1. orthorhombic Hf2S2TeSe in Pmc2_1, #26: SCAN+rVV10 (remark: doubtful: it includes the strain energy of another functional's geometry) formation energy -1.5 eV per atom
2. orthorhombic Pb2CdSnTe4 in Cccm, #66, -1.6% [100] uniaxial strain: PBEsol volume 31 Å³ per atom
3. orthorhombic Mo2Rh3Co3 in Amm2, #38: r2SCAN (remark: doubtful: it includes the strain energy of another functional's geometry) formation energy -0.1 eV per atom
4. orthorhombic TaTiV5Pd in Immm, #71: vdW-DF2 density of states within about 0.2 eV of the Fermi level 1.525 states/eV per atom
5. tetragonal CuFe4AlTe8 in P-42m, #111: PBEsol (remark: not the ground state) net magnetic moment 0.8 μB per atom
6. monoclinic Na4Ba2SrCaBi4 in C2/m, #12: PBEsol formation energy -0.7 eV per atom
7. MgZnSe2 in Pmc21: r2SCAN volume 24 Å³ per atom
8. rhombohedral Al7As4Sb3 in R3, #146, +2.4% [0001] uniaxial strain: r2SCAN mean electron effective mass 0.33 electron masses
9. orthorhombic CsTlAg2Br4 in I222, #23: r2SCAN hole mass (harmonic mean over directions) 0.807 m_e, shear modulus (Hill average) 3.63 GPa, Young's modulus (Hill average) 9.80 GPa, Poisson's ratio (Hill average) 0.351, longitudinal speed of sound in a polycrystal 1.766 km/s
10. rhombohedral CsInI3 in R-3, #148: r2SCAN volume 46 Å³ per atom
11. BaSbAsO6 in P312: PBEsol formation energy -1.9 eV per atom
12. monoclinic Si2H2Cl4 in P2_1/c, #14: HISS calculated band gap 6.4 eV
13. orthorhombic NaAuSe in Cmme, #67: r2SCAN hole mass (harmonic mean over directions) 0.922 m_e, shear modulus (Hill average) 6.50 GPa, Young's modulus (Hill average) 17.98 GPa, Poisson's ratio (Hill average) 0.384, longitudinal speed of sound in a polycrystal 2.344 km/s
14. tetragonal Ru2HfGe2 in I4/mmm, #139: rVV10 formation energy -0.2 eV per atom
15. tetragonal barium iron tantalate in P4/mmm, #123, biaxial ε∥ = +0.8%, (001) plane: LDA (remark: not the ground state) density of states within about 0.2 eV of the Fermi level 0.259 states/eV per atom, spin polarisation near the Fermi level -48.44 %, largest spin moment on one atom 3.295 μB
16. Sn4Ga2S in C2/m: PET-OMat-S (machine-learned potential) lowest optical phonon at the zone centre (negative if imaginary) 35.45 cm⁻¹